Simulation summary

We ran r2SCAN+U on K$_{3}$NpF$_{8}$ (I4/mmm) and found that its energy above the ground-state hull is 0.0 meV/atom and its crystal density is 4.13 g/cc.